DFT results

* AlB4P5 (space group R3m): PET-MAD-S 1.6 (machine-learned potential) (remark: without LO-TO splitting) highest zone-center phonon frequency 785 cm⁻¹
* VNi (space group P4/mmm): HSE06 hybrid DFT (remark: without LO-TO splitting) highest zone-center phonon frequency 289 cm⁻¹
* Pt3Rh2Al (space group Cmmm): DFT (PBEsol) (remark: without LO-TO splitting) highest zone-center phonon frequency 303 cm⁻¹
* Co3Ni2Cu (space group P3m1): PET-OMat-S (machine-learned potential) (remark: without LO-TO splitting) highest zone-center phonon frequency 291 cm⁻¹
* Zr6VCrMn8 (space group I4/mmm): PET-OMat-S (machine-learned potential) (remark: without LO-TO splitting) highest zone-center phonon frequency 255 cm⁻¹
* Ru2Cu7 (space group Immm): DFT (PBEsol) (remark: without LO-TO splitting) highest zone-center phonon frequency 275 cm⁻¹
* Cu2HgPbSeTe3 (space group Cm): SevenNet-0 (machine-learned potential) (remark: without LO-TO splitting) highest zone-center phonon frequency 191 cm⁻¹
* ZrRhCuIn (space group F-43m): PET-OMat-S (machine-learned potential) (remark: without LO-TO splitting) highest zone-center phonon frequency 180 cm⁻¹
* ZrCo2 (space group Fd-3m): DFT (PBEsol) (remark: without LO-TO splitting) highest zone-center phonon frequency 313 cm⁻¹
* In7NAs3Bi3 (space group R3m): MACE-MPA-0 (machine-learned potential) (remark: without LO-TO splitting) highest zone-center phonon frequency 468 cm⁻¹
* SrCaCo8Sn4 (space group I422): SevenNet-0 (machine-learned potential) (remark: without LO-TO splitting) highest zone-center phonon frequency 226 cm⁻¹
* ordered PbZr0.5Ti0.5O3 (space group Fm-3m): MACE-MPA-0+D3(BJ) (machine-learned potential) (remark: without LO-TO splitting) highest zone-center phonon frequency 803 cm⁻¹